Simulation summary

We ran r²SCAN and r²SCAN+rVV10 on Sn2SeS (space group Pmc21) (remark: signs depend on the cell's orientation) and found that its r33 is -7.39 pm/V, its r23 is -2.34 pm/V, its r13 is -1.12 pm/V, its r51 is -0.95 pm/V and its r42 is -0.95 pm/V. When BeCdSn₂P₄ (space group I4̄) is calculated with r²SCAN (remark: signs depend on the cell's orientation), the r41 is 1.75 pm/V, the r63 is 1.73 pm/V, the r51 is 0.87 pm/V and the r13 is 0.77 pm/V. We ran r²SCAN on BaYMgNbO₆ (space group P1) (remark: signs depend on the cell's orientation) and found that its r11 is -1.34 pm/V, its r23 is -0.87 pm/V, its r31 is -0.80 pm/V, its r61 is -0.58 pm/V, its r42 is -0.53 pm/V and its r63 is -0.46 pm/V. We ran r²SCAN on Mg2(AsO4)F (space group Cc) (remark: signs depend on the cell's orientation) and found that its r11 is -0.58 pm/V, its r33 is -0.28 pm/V, its r23 is -0.26 pm/V, its r21 is -0.24 pm/V, its r13 is -0.22 pm/V and its r31 is -0.17 pm/V. When HfZrSeS₅ (space group Pm) is calculated with r²SCAN and r²SCAN+rVV10 (remark: signs depend on the cell's orientation), the r53 is -0.31 pm/V, the r31 is -0.30 pm/V, the r42 is -0.19 pm/V and the r23 is 0.04 pm/V. When C₂H₆N₄O₄PRb (space group Fdd2) is calculated with r²SCAN and r²SCAN+rVV10 (remark: signs depend on the cell's orientation), the r42 is 1.51 pm/V, the r51 is -1.31 pm/V, the r13 is -1.30 pm/V, the r23 is 0.71 pm/V and the r33 is -0.08 pm/V. We ran r²SCAN and r²SCAN+rVV10 on Rb₂Se₃ (space group Cmc2₁) (remark: signs depend on the cell's orientation) and found that its r33 is 33.3 pm/V, its r51 is 26.6 pm/V, its r13 is 21.6 pm/V, its r42 is 2.46 pm/V and its r23 is 2.33 pm/V. We ran r²SCAN on Ga₅P₃Se₃ (space group Pmm2) (remark: signs depend on the cell's orientation) and found that its r51 is 2.48 pm/V, its r13 is 2.46 pm/V, its r42 is -2.02 pm/V, its r23 is -1.97 pm/V and its r33 is 0.80 pm/V.